{"formula": "reaction Mo(CH2CHCH2)Cp(CO)2(g) + 8 H2O(g) → Mo(s) + 10 CO(g) + 13 H2(g)", "xc": "r2SCAN+rVV10//rev-vdW-DF2", "remark": "this method missed its lab check, putting depositions too far uphill", "ΔE_rxn (electronic) [eV]": 16.60, "reaction free energy at 200 °C with each gas at 1 bar [eV]": 4.82, "reaction free energy at 300 °C with each gas at 1 bar [eV]": 2.96, "reaction free energy at 400 °C with each gas at 1 bar [eV]": 1.08}